Task: estimate the r2SCAN result for YCo2SiP in I4mm (remark: without LO-TO splitting).
Answer: maximum zone-center phonon frequency (no LO-TO splitting) 395 1/cm

Q: What does LDA give for Hg3ZnSe4 in R3m (remark: without LO-TO splitting)?
A: The maximum zone-center phonon frequency (no LO-TO splitting) is 223 1/cm.

Q: What does SevenNet-0 (machine-learned potential) give for Hf4Nb4Ni3Pd in I4mm?
A: The mean atomic volume is 17.2 Å³ per atom.

Q: What does HSE06 give for Lu4Se3S3 in Pmc2_1?
A: The ρ_calc is 7.737 g cm⁻³, the mean nearest-neighbour distance is 2.740 Å, the lattice constant a is 3.857 Å, the unit-cell edge length b is 15.78 Å, the cell parameter along the c axis is 7.286 Å and the avg. 1NN shell distance (Lu site) is 2.871 Å.

Task: estimate the SevenNet-l3i5 (machine-learned potential) result for LaSc2Zn in P4/mmm (remark: without LO-TO splitting).
Answer: maximum zone-center phonon frequency (no LO-TO splitting) 160 1/cm

Task: estimate the MACE-MPA-0 (machine-learned potential) result for CsKNaSb in P-3m1.
Answer: c44 7.46 GPa, ν (Hill average) 0.233, longitudinal wave velocity of the polycrystalline aggregate 2.718 km/s, transverse sound velocity v_t of the polycrystalline aggregate 1.604 km/s and Debye temperature Θ_D from the average sound velocity 151.3 K

Q: What does r2SCAN give for CsCl-type RuSi in Pm-3m (+3.38% shear strain between [110] and [001])?
A: The electronic DOS in a window of about ±0.2 eV centered on the Fermi energy is 0.097 states/eV per atom, the E_strained − E_unstrained is 3.870 meV/atom and the tangential stress is 3.050 GPa.

Q: What does r2SCAN+D3(BJ) give for AlAsSiSe in P3m1?
A: The ΔH_f is -0.46 eV atom⁻¹.